First-principles data

low-density amorphous InGaZnO4 (4.75 g/cm³), H atom (neighbours In at 1.76 Å (which has 4 O), Zn at 1.93 Å (3 O); nearest O at 2.67 and 2.92 Å) at an O vacancy holding one H (charge 0; as H on metal; the missing O was bonded to 1 In, 1 Ga and 1 Zn; nearest metals In at 2.1 Å, Zn at 2.1 Å, Ga at 3.0 Å, Ga at 3.5 Å and Zn at 3.7 Å) / LAK on r²SCAN geometries (remark: a learned potential made the glass; this form is never the stable one in HSE06) / net s spin on the atom (in its PAW sphere): 0.001 electrons
amorphous Ga-Zn-O with Ga:Zn = 2:1, H atom (neighbours Zn at 1.66 Å (which has 3 O), Ga at 1.83 Å (4 O); nearest O at 2.40 and 2.54 Å) at an O vacancy holding one H (charge 0; as H on metal; the missing O was bonded to 2 Ga and 2 Zn; nearest metals Zn at 1.9 Å, Ga at 2.0 Å, Zn at 2.4 Å, Ga at 2.4 Å and Zn at 3.4 Å) / LAK on r²SCAN geometries (remark: a learned potential made the glass; it may ionize in a larger cell; this form is never the stable one in HSE06) / net s spin on the atom (in its PAW sphere): 0.015 electrons
amorphous In-Ga-Zn-O (In:Ga:Zn = 2:3:1), In atom (neighbours O at 2.06, 2.17, 2.25 and 2.25 Å; nearest metal Zn at 2.94 Å; 3.85 Å from the defect) with the most spin in its sphere at an O vacancy with one H 6.0 Å away (charge 0; as H on metal; the missing O was bonded to 1 In and 2 Ga; the metals nearest to the vacant site are In at 2.0 Å, Zn at 2.2 Å, Ga at 2.5 Å, Ga at 3.0 Å and In at 3.1 Å) / DFT (r2SCAN) (remark: a learned potential made the glass; this form is never the stable one in HSE06) / net s spin on the atom (in its PAW sphere): 0.135 electrons / net p spin on the atom (in its PAW sphere): 0.081 electrons / net d spin on the atom (in its PAW sphere): 0.009 electrons
amorphous Ga-Zn-O with Ga:Zn = 1:2, Ga atom (neighbours O at 1.85, 1.92, 1.94, 2.05 and 2.08 Å; nearest metal Ga at 2.79 Å; 5.01 Å from the defect) at an O vacancy holding one H (charge 0; as H on metal; the missing O was bonded to 4 Zn; nearest metals Zn at 1.5 Å, Zn at 1.6 Å, Zn at 1.8 Å, Zn at 2.4 Å and Zn at 3.5 Å) / HSE06 on r²SCAN geometries (remark: a learned potential made the glass; this form is never the stable one in HSE06) / net s spin on the atom (in its PAW sphere): 0.002 electrons / net p spin on the atom (in its PAW sphere): 0.002 electrons / net d spin on the atom (in its PAW sphere): 0.001 electrons
amorphous In-Ga-O with In:Ga = 1:2, Ga atom (neighbours O at 1.85, 1.85, 1.87 and 1.90 Å; nearest metal In at 2.97 Å; 3.08 Å from the defect) at an O vacancy holding one H (charge 0; as H on metal; the missing O was bonded to 3 Ga; nearest metals Ga at 1.6 Å, Ga at 2.2 Å, Ga at 2.6 Å, Ga at 2.8 Å and Ga at 3.1 Å) / LAK on r²SCAN geometries (remark: a learned potential made the glass; this form is never the stable one in HSE06) / net s spin on the atom (in its PAW sphere): 0.001 electrons / net p spin on the atom (in its PAW sphere): 0.001 electrons / net d spin on the atom (in its PAW sphere): 0.001 electrons
amorphous In-Zn-O with In:Zn = 2:1, O atom (neighbours In at 2.13 Å (which has 6 O), In at 2.18 Å (5 O), In at 2.19 Å (6 O), In at 2.23 Å (4 O); 2.61 Å from the defect) at an O vacancy with one H 3.1 Å away (charge 0; as H on metal; the missing O was bonded to 3 In and 1 Zn; the metals nearest to the vacant site are In at 1.8 Å, In at 2.2 Å, In at 2.2 Å, In at 3.4 Å and In at 3.5 Å) / DFT (r2SCAN) (remark: a learned potential made the glass; the structure isn't a minimum in HSE06; this form is never the stable one in HSE06) / net s spin on the atom (in its PAW sphere): 0.003 electrons / net p spin on the atom (in its PAW sphere): 0.043 electrons
amorphous In-Zn oxide (In:Zn = 5:1), In atom (neighbours O at 2.02, 2.14, 2.21, 2.22, 2.37 and 2.51 Å; nearest metal In at 3.25 Å; 4.41 Å from the defect) at an O vacancy with one H 2.5 Å away (charge 0; as H on metal; the missing O was bonded to 3 In and 1 Zn; the metals nearest to the vacant site are In at 2.0 Å, In at 2.4 Å, In at 2.5 Å, In at 2.5 Å and Zn at 3.7 Å) / HSE06 on r²SCAN geometries (remark: a learned potential made the glass; it may ionize in a larger cell; this form is never the stable one in HSE06) / net s spin on the atom (in its PAW sphere): 0.002 electrons / net p spin on the atom (in its PAW sphere): 0.001 electrons / net d spin on the atom (in its PAW sphere): 0.001 electrons
amorphous In-Ga-Zn-O (In:Ga:Zn = 1:1:2), In atom (neighbours O at 2.07, 2.11, 2.12, 2.14 and 2.53 Å; nearest metal Ga at 3.05 Å; 4.14 Å from the defect) at an O vacancy with one H 2.1 Å away (charge 0; as H on metal; the missing O was bonded to 1 In, 1 Ga and 2 Zn; the metals nearest to the vacant site are Zn at 1.6 Å, Zn at 1.9 Å, In at 2.2 Å, Ga at 3.0 Å and Ga at 3.5 Å) / LAK on r²SCAN geometries (remark: a learned potential made the glass; it may ionize in a larger cell; this form is never the stable one in HSE06) / net s spin on the atom (in its PAW sphere): 0.003 electrons / net p spin on the atom (in its PAW sphere): 0.001 electrons / net d spin on the atom (in its PAW sphere): 0.000 electrons